Computed values

## Mo₄NbSSe₉, neutral antisite niobium on the molybdenum sublattice (next to 6 Se) in a sheet, 30-atom simulation cell, with respect to the elemental phases
r²SCAN results
defect formation enthalpy ΔH_f: -0.63 eV

## scandium iodide in No. 148, isolated sheet, layer count 1
LDA results
remark: doubtful: it includes the strain energy of another functional's geometry
formation energy from the elements: -1.67 eV per atom

## GaZnAg₆ in No. 123, cadmium at the gallium position, 1 of 4 replaced
r²SCAN results
lattice parameter a: 4.097 Å
unit-cell parameter c: 8.020 Å
mean dopant–neighbour distance over the 12 closest atoms: 2.918 Å
relative change in mean atomic volume: 0.773 %

## SnSc₂ZnN₄ in No. 6
LDA results
mean atomic volume: 13.5 Å³/atom

## Zn₃FeSc₄ (1 1 0) in No. 123, 4.5 Å thin film
r²SCAN results
work function: 3.38 eV

## InMgCa in No. 157, neutral missing indium atom (next to 3 Ca and 6 Mg), 27-atom simulation cell, with respect to the elemental phases
LDA results
remark: doubtful: it includes the strain energy of another functional's geometry
defect formation enthalpy ΔH_f: 1.57 eV

## CrLi₂Cl₄ in No. 15, neutral interstitial oxygen atom, 28-atom supercell
DD-RSH-CAM results
remark: not the ground state; doubtful
calculated largest energy gap near the Fermi level: 4.772 eV

## La3FeAu in C2/m
HSE results
remark: doubtful: it includes the strain energy of another functional's geometry
formation energy from the elements: -0.22 eV per atom